Calculated properties

[r²SCAN] rock-salt OZn, +1.5% uniaxial strain along [001], other dimensions held: calculated minimum direct band gap = 2.828 eV [measured: unstrained OZn (wurtzite, P63mc): band gap 3.35 eV (300 K, direct)]
[vdW-DF-cx] 2H-CuO2Y in P6_3/mmc, No. 194, -4.5% biaxial strain in the (0001) plane, other dimensions held: calculated minimum direct band gap = 2.763 eV
[HSE] RhSbSe4 in C2/m, No. 12: calculated minimum direct band gap = 0.552 eV
[GGA-PBEsol] CuS2Y in P-4m2, No. 115: calculated minimum direct band gap = 1.617 eV
[CAM-B3LYP+SOC] C6H6In2I2Se4 in P-1, No. 2, at 1 GPa: calculated minimum direct band gap = 6.131 eV
[r2SCANh] Hg4S7SeZn4 in P3m1, No. 156: calculated minimum direct band gap = 1.016 eV
[DD-r2SCANH] C5H13Cl3N2Zn in P2_1, No. 4: calculated minimum direct band gap = 8.750 eV
[LDA] Ca2ClN in R-3m, No. 166, +1.5% shear strain between [1-100] and [11-20]: calculated minimum direct band gap = 2.230 eV